Q: What does r2SCANh give for hexagonal Lu3AuSiS7 (space group P6_3)?
A: The calculated band gap is 3.0 eV.

Task: estimate the r2SCAN+rVV10 result for Gd3CNH2 (space group P-3m1).
Answer: calculated band gap 0.0 eV

Q: What does PBEsol give for trigonal V4FeGe3 (space group P-31m)?
A: The calculated band gap is 0.0 eV.

Task: estimate the PBE result for rhombohedral Cs3SbS3 (space group R3c).
Answer: calculated band gap 2.5 eV

Task: estimate the r2SCANh result for cubic BaZrO3.
Answer: calculated band gap 4.6 eV
When it is measured, the band gap is 5.3 eV (cubic perovskite).

Q: What does HSE06 give for rhombohedral K6PBr3 (space group R-3)?
A: The calculated band gap is 0.9 eV.

Task: estimate the HSE06 result for tetragonal Rb2SrP4O12 (space group I-4).
Answer: calculated band gap 7.5 eV

Task: estimate the r²SCAN result for orthorhombic LaZn (space group Cmcm).
Answer: calculated band gap 0.0 eV
Experiment gives LaZn (B2, Pm-3m) a band gap of 0 eV (a metal, no gap).

Task: estimate the HSE06 result for rhombohedral PtGeBr6 (space group R-3).
Answer: calculated band gap 1.6 eV

Q: What does DD-r2SCANH with spin-orbit coupling give for YCu3Te3 (space group R-3)?
A: The calculated band gap is 1.1 eV.
When YCu3Te3 (trigonal, P-3) is measured, the band gap is 0.72 eV (thermal gap from conductivity).

Task: estimate the r2SCAN+rVV10 result for orthorhombic Tl2Ag3InTe4 (space group Pmc2_1).
Answer: calculated band gap 0.2 eV

Task: estimate the r²SCAN result for GdPd3Te4 (space group Pm-3n).
Answer: calculated band gap 0.0 eV

Q: What does r2SCAN+D4 give for monoclinic CuAuBr4 (space group C2)?
A: The calculated band gap is 0.1 eV.

Q: What does r2SCANh give for orthorhombic K3Mg4Se4Br3 (space group Amm2)?
A: The calculated band gap is 4.0 eV.

Q: What does GW (G₀W₀@r2SCAN) give for kalsilite (KAlSiO4) (space group P6_3) (start: r²SCAN)?
A: The calculated band gap is 8.0 eV.

Q: What does r2SCAN+rVV10 give for trigonal MnP9F2 (space group P-3m1)?
A: The calculated band gap is 0.6 eV.